{"formula": "hexagonal Ta₂Ru₂VN₅", "sg": "P6̄m2", "xc": "SCAN", "remark": "doubtful: it includes the strain energy of another functional's geometry", "energy of formation [eV per atom]": -0.42}